- YScPt2Ga2 (space group P-3m1): r2SCAN average Bader charge of Y 1.81 e, average Bader charge of Sc 1.62 e, average Bader charge of Pt -1.78 e, average Bader charge of Ga 0.06 e
- MgTi2O5 (space group P21): r2SCAN hole mass along the b-axis 1.4 m_e, valence-band hole effective mass at an angle of 3° to the reciprocal axis a* 5.6 m_e, mh at 3° to [001] 18 m_e